Formula  Space group  Case  Method  Heat of formation [eV/atom]  experiment
MgInSiN3  P21  -  DFT-r2SCAN  -0.87  -
S$_{7}$TiV$_{2}$  P2$_{1}$/m  -  r2SCAN+rVV10  -1.08  -
CaFO$_{3}$V  Pnma  -  DFT-r2SCAN  -3.14  -
Mn$_{2}$Ni$_{2}$SbSi  I$\bar{4}$2d  -  DFT-r2SCAN  -0.32  -
Zr2Ta2Mn3  P6/mmm  -  DFT-r2SCAN  -0.09  -
monazite-type calcium selenate  -  -  DFT-r2SCAN  -1.81  CaSeO4 (phase not stated): formation enthalpy -265.25 kcal/mol, or -1.9171 eV/atom (298 K)
CaFeN  P42/mmc  -  DFT-PBEsol  -0.61  -
BeCo$_{4}$Fe$_{2}$Ni  P4/mmm  -  DFT-r2SCAN  -0.09  -
MnSi$_{2}$Ta$_{3}$V$_{6}$  P3m1  -  DFT-r2SCAN  -0.28  -
MnSi2B2O8  P-1  -  r2SCAN+U  -2.78  -
HMnTi  Pmma  -  DFT-r2SCAN  -0.25  -
Mn2Ti2H  P4/mmm, tetragonal  -  DFT-r2SCAN  -0.20  -
As$_{3}$Sc$_{3}$Sr  R$\bar{3}$c  -  DFT-r2SCAN  -1.33  -
As$_{3}$Cu$_{2}$GeNi  Pc  non-spin-polarized  r2SCAN+rVV10  0.00  -
TiPtCu2  P21/m  -  DFT-r2SCAN  -0.49  -
K$_{3}$O$_{2}$Rh  Pnma  -  DFT-r2SCAN  -1.10  -